Computed values

We ran PBEsol on Hg4SnSeTe4 [Imm2, No. 44] and found that its volume is 35.1 Å³ per atom.